Calculations on the (010) surface of Cu2ZnSiTeS3 (Cm) (ending in S over Cu) with r2SCAN meta-GGA yield a Δz of surface S (positive away from the slab center) of 0.08 angstrom.

With r2SCAN+U, we obtain for a (001)-oriented surface of monoclinic Ba3Cr2O8 (barium chromate(V)) (C2) (terminated by Ba over 3 O) a Δz of surface Ba (positive away from the slab center) of -0.15 angstrom.

With r2SCAN+rVV10, we obtain for a (101)-oriented surface of tetragonal Tl6SCl4 (P4/mnc) (terminated by Cl over Tl, from the bulk band edges) an ionization potential of 4.94 eV.

With r2SCAN meta-GGA, we obtain for a (111)-oriented surface of orthorhombic Ni9AlB8 (Cmcm) (terminated by Ni2B2 (out of Ni3B2) over Ni) an electron work function of 5.08 eV.

Calculations on a (001)-oriented surface of orthorhombic CoGaAl2 (Cmcm) (terminated by Al over CoGa) with r2SCAN meta-GGA yield a direction-averaged surface stress (tensile positive) of 2.5 N/m.

With r2SCAN meta-GGA, we obtain for the (001) surface of RbH2PO2 (Pnma) (ending in 2 H over Rb, from the bulk band edges) an ionization potential of 5.88 eV.

With HSE06 hybrid DFT, we obtain for the (100) surface of Ta2MoO6 (C2/m) (ending in Mo over O, from the bulk band edges) an ionization potential of 4.66 eV.

Calculations on Mo on Nb's site in B-Nb2O5 (C2/c) with r2SCAN with HSE06 band edges yield a luminescence band width at 300 K for capture of a hole by the defect with charge 0 of 0.62 eV.

With HSE06 hybrid DFT, we obtain for an indium antisite on the copper site (In_Cu) in monoclinic Cu2HgIn2S5 (Cm) (Wyck. 2a, frac. coords. 0 0 0) (remark: further charges may be stable) a trap level E_t − E_v (2+/1+) of 0.72 eV, a trap depth E_c − E_t (2+/1+) of 0.02 eV, a trap level E_t − E_v (1+/0) of 0.74 eV and a trap depth E_c − E_t (1+/0) of 0.00 eV.

With HSE06 hybrid DFT, we obtain for a (013)-oriented surface of Ag2MgFeF7 weberite (terminated by 2 F over 2 F and AgMg2Fe, from the bulk band edges) an ionization potential of 7.77 eV.

Calculations on nitrogen incorporated on the oxygen sublattice (N_O) in monoclinic AgSO3F (silver fluorosulfate) (P2_1) (Wyck. 2a, frac. coords. 0.06 0.27 0.75) with r2SCAN with HSE06 band edges (remark: further charges may be stable) yield a number of unpaired electrons (q = 0) of 1 and a number of unpaired electrons (q = -1) of 0.00.

Calculations on a (010)-oriented surface of triclinic C7H9Cl4Hg2NO (P-1) (terminated by H (out of CNH2) over H, C (out of 3 C), a half-occupied layer of C, H, H, CH, a half-occupied layer of C, 2 C (out of 3 C), H, CNH (out of CNH2) and O, from the bulk band edges) with HSE06 hybrid DFT yield an electron affinity (EA) of 1.67 eV.

With r2SCAN with HSE06 band edges, we obtain for nitrogen incorporated on the oxygen sublattice (N_O) in tetragonal CaAg2O4 (I4_1/a) (atomic chemical potentials pinned by the products of host decomposition) a formation energy for E_F in the middle of the band gap of 4.31 eV.

With r2SCAN meta-GGA, we obtain for the (10-11) surface of TaRu7 (P-6m2) (ending in half a plane of Ru over 2 Ru and TaRu) a mean surface excess energy per unit area of 3.09 J m-2 and an average of the principal surface stresses (mean of both faces, tension positive) of 3.2 N/m.

Calculations on oxygen incorporated on the nitrogen sublattice (O_N) in trigonal InGa3N4 (P3m1) (at (x, y, z) = (1/3, 2/3, 0.92), Wyck. 1b, with the crystal's decomposition products as atomic reservoirs) with r2SCAN with HSE06 band edges yield a formation energy for E_F in the middle of the band gap of -0.50 eV.

Calculations on a (100)-oriented surface of orthorhombic Te2SO7 (Pmn2_1) (terminated by O over Te) with r2SCAN+rVV10 yield a Δz of surface O (positive away from the slab center) of 0.11 angstrom.